First-principles data

According to MACE-MPA-0 (machine-learned potential), a substitutional lead impurity at the arsenic site (Pb_As) in BaRu2AsP (I4mm) (1 out of 5) has a substitution energy E_sub of 2.24 eV.

According to LDA, a neutral vacant gallium site (Vac_Ga) (site 2 of 3) in Ga3Al3PAs5 (P1) (supercell of 24 atoms) has a theoretical max. energy gap near EF of 0.770 eV and a theoretical energy of the lowest unoccupied state relative to the highest occupied state of 0.000 eV.

At the B1WC level, a neutral vacant selenium site (Vac_Se) (site 8 of 8) in In7GaSe8 (indium gallium selenide) (P3m1) (supercell of 48 atoms) shows a theoretical max. energy gap near EF of 1.147 eV and a theoretical energy of the lowest unoccupied state relative to the highest occupied state of 1.147 eV.

According to PBEsol, a neutral Al vacancy in Ag5Al (P4/mmm) (24-atom cell) (remark: doubtful) has an electronic density of states near the Fermi level (within about 0.4 eV) of 0.310 states/eV per atom.

According to r²SCAN+rVV10, CoRhF6 (cobalt rhodium fluoride) (R-3) has a cell volume per atom of 11.5 A^3/atom.

At the HSE06 level, CuCd2GaTe2S2 (C2) shows an average nearest-neighbor distance around Te (CN = 4) of 2.725 Å and an average nearest-neighbor distance around S (CN = 4) of 2.457 Å.

At the HSE03 level, TaNbGe (tantalum niobium germanide) (Pnma) shows a theoretical VBM–CBM gap of 0.00 eV.

At the rVV10 level, Hf3S2SeTe3 (P31m) (remark: without LO-TO splitting) shows a highest Γ-point phonon frequency of 266 cm^-1.